| Crystal | Space group | Method | Remark | Result |
|---|---|---|---|---|
| PdIn | C2/m | DFT (r2SCAN) | - | colour CIELAB (L*) 78; colour CIELAB (a*) 8; colour CIELAB (b*) -1; colour CIELAB (C*) 8 |
| CoGaSn | F-43m | DFT (r2SCAN) | metallic, and in good metals electrons carry most of the heat | electronic thermal conductivity by Wiedemann Franz at 300 K 52 W/(m K); bulk over shear modulus 2.58; longitudinal sound speed 4.76 km/s; transverse sound speed 2.40 km/s; mean sound speed 2.69 km/s; Debye temperature 313 K; minimum lattice thermal conductivity 0.81 W/(m K) |
| RbAuTe | Pmma | r²SCAN+SOC | - | valence spin splitting 0.00 meV; valence spin splitting coefficient α 0.00 eV Å; conduction spin splitting 0.00 meV; conduction spin splitting coefficient α 0.00 eV Å |
| Cu12Ga3Al | P4/mmm | DFT (r2SCAN) | - | energy of formation -0.12 eV per atom |